Simulation summary

According to hybrid DFT (HSE06), tetragonal Mn$_2$Sn (space group I4/mmm) (remark: doubtful: it relaxed to a cell whose proportions differ from the given one's by over 8%) has a formation energy of 0.1 eV per atom.
According to DFT (r2SCAN), SrLaAuSTe2 (space group Cmcm) has a longest Au–neighbour distance in the first coordination sphere of 2.766 Å.